Simulation summary

Ta3WMo8 (Immm, orthorhombic), (001) face, slab thickness = 9.5 Å | BLYP (remark: doubtful: it includes the strain energy of another functional's geometry) | surface energy 2.8 J/m2